First-principles data

formula & symmetry & method & remark & result \\
\hline
Y₄SnTe₃ & #65 & r²SCAN & - & ratio of the second-greatest to the greatest of the three principal plasma energies 0.99; share of sunlight that a flat surface absorbs 59 %; transmittance of daylight through a film 10 nm thick 46 %; plasmonic quality −ε1/ε2 at 300 nm 0.00; reflectance at 300 nm 32 %; contrast of the reflectance between polarisations at 300 nm 2 points \\
Si₂Se & #63 & HSE & - & computed least direct gap 0.57 eV \\
In₄SnSe₈ & #160 & HSE06 with spin-orbit coupling where it matters, at 300 K & - & density-of-states mass of the electrons in HSE06 0.08 mₑ \\
Zn₂Sn₃O₈ & #212 & r²SCAN & - & electron mass in the lightest direction 0.26 mₑ; electron mass in the heaviest direction 0.26 mₑ; electrons' distance to the next band at their edge 3.00 eV; electrons' least distance to the next band, among the states near their edge 2.70 eV; distance from the electrons' edge to the other spin's 0.00 eV; hole mass in the lightest direction 5.66 mₑ \\
Zr₃Ti₃N & #227 & r²SCAN & - & shear modulus 61 GPa; Young's modulus 158 GPa \\
AgZn2GaSe4 & I-42m & HSE & - & computed least direct gap 1.88 eV \\
Ta₄BS₅ & #12 & r²SCAN & - & net magnetic moment 0.00 μB/atom \\
La₃As₂Se & #71 & isotropic Eliashberg theory in r2SCAN & - & superconducting temperature by isotropic Eliashberg theory in r2SCAN, with any correction for spin-orbit coupling 0.0 K \\
Li2Cu7Ga3 & I4/mmm & PBEsol with the coupling to phonons & - & Sommerfeld coefficient γ 10.65 mJ/(mol K²) \\
Ti₂SnO₅ & #59 & HSE & - & volume 13.5 Å³/atom \\
MgAlCrO4 & Imma & Boltzmann equation in r2SCAN & without scattering by spins & ratio of the best direction's lattice thermal conductivity to the worst's at 300 K by the Boltzmann equation in r2SCAN 1.16; lattice thermal conductivity in its worst direction at 300 K by the Boltzmann equation in r2SCAN 37.88 W/(m K); mean lattice thermal conductivity at 300 K by the Boltzmann equation in r2SCAN 41.68 W/(m K) \\
La₂In₃Bi₃(111) surface & #47 & r2SCAN+rVV10 & - & surface energy 0.74 J/m2 \\